DFT results

compound & space group & method & result \\
\hline
Sc-Pd-Sn compound Sc$_{3}$Pd$_{12}$Sn & #123 & r2SCAN & ρλ along the worst axis 20.0 ×10⁻¹⁶ Ω m² \\
Ca-Cu-Ga compound Ca$_{5}$CuGa$_{4}$ & #123 & r2SCAN & ρλ along the worst axis 17.8 ×10⁻¹⁶ Ω m² \\
Fe-Co-Rh compound Fe$_{2}$CoRh$_{9}$ & #123 & r2SCAN & ρλ along the worst axis 17.0 ×10⁻¹⁶ Ω m² \\
Ti$_{8}$ON$_{3}$ & #12 & r2SCAN & ρλ along the worst axis 14.9 ×10⁻¹⁶ Ω m² \\
Mg-Au-In compound MgAu$_{3}$In & #11 & r2SCAN & ρλ along the worst axis 20.3 ×10⁻¹⁶ Ω m² \\
AgAu7In2Sb2 & C2/m & r2SCAN & ρλ along the worst axis 29.8 ×10⁻¹⁶ Ω m² \\
YMgGe & Pnma & r2SCAN & ρλ along the worst axis 33.8 ×10⁻¹⁶ Ω m²; spin polarization of the current 13 % \\
double perovskite Sr$_{2}$NiReO$_{6}$ & - & r2SCAN+U & ρλ along the worst axis 52.8 ×10⁻¹⁶ Ω m²; spin polarization of the current 100 % \\
alpha-Ti$_{2}$Se & - & r2SCAN & ρλ along the worst axis 51.5 ×10⁻¹⁶ Ω m² \\
Ti-Mn-Bi compound Ti$_{6}$MnBi$_{2}$ & #189 & r2SCAN & ρλ along the worst axis 121 ×10⁻¹⁶ Ω m² \\
NiAl2 & I4/mmm & r2SCAN & ρλ along the worst axis 14.1 ×10⁻¹⁶ Ω m² \\
Ca3Cu7Al2 & R-3m & r2SCAN & ρλ along the worst axis 19.7 ×10⁻¹⁶ Ω m² \\